Calculated properties

Within r²SCAN, tetragonal calcium rhodium germanide Ca$_{2}$RhGe$_{2}$ in P4/mbm, no. 127 is found to have a DOS at the Fermi level of 0.35 per eV per atom.
Within r²SCAN, tetragonal intermetallic Pt$_{3}$AuZn$_{4}$ in P4/mmm, no. 123 is found to have a shortest Pt–Zn distance of 2.64 Å and a shortest Au–Zn distance of 2.80 Å.
Within r²SCAN, tetragonal intermetallic Hf$_{2}$AgIn in P4/mmm, no. 123 is found to have a calculated electronic band gap E$_{g}$ with SOC included of 0.00 eV.
Within r2SCAN+rVV10, triclinic C$_{12}$H$_{18}$Cl$_{3}$NO$_{2}$Si$_{2}$Ti in P$\bar{1}$, no. 2 is found to have a heat of formation of -0.39 eV atom⁻¹.
Within r2SCAN+rVV10, triclinic C$_{20}$H$_{10}$ClFN$_{2}$O in P$\bar{1}$, no. 2 is found to have a shortest C–H distance of 1.08 Å, a shortest C–O distance of 1.22 Å, a shortest C–F distance of 1.34 Å, a shortest C–N distance of 1.34 Å, a minimum C–C interatomic distance of 1.36 Å and a shortest C–Cl distance of 1.73 Å.
tetragonal cesium lithium selenide CsLiSe in P4/nmm, no. 129 was studied in r2SCAN+rVV10, where its density of states effective mass for electrons equals 1.7 m0, its N$_{C}$ (300 K) equals 5.8e+19 cm⁻³, its energy difference between the first and second conduction bands equals 0.45 eV, its m$_{h}$ equals 1.4 m0, its density-of-states mass m$_{d}$* for holes equals 2.7 m0 and its valence-band effective DOS at room temperature equals 1.1e+20 cm⁻³.
Within r2SCAN+rVV10, rhombohedral Sb$_{3}$Se$_{2}$ in R$\bar{3}$m, no. 166 is found to have a heat of formation of -0.12 eV atom⁻¹.
Within r2SCAN+rVV10, orthorhombic Dy$_{2}$S$_{2}$ICl in Pmm2, no. 25 (remark: 4f levels left out) is found to have an energy above the hull (EAH) of 16 meV atom⁻¹, a crystal density of 5.12 g/cc and a formation enthalpy with spin-orbit coupling of -2.296 eV atom⁻¹.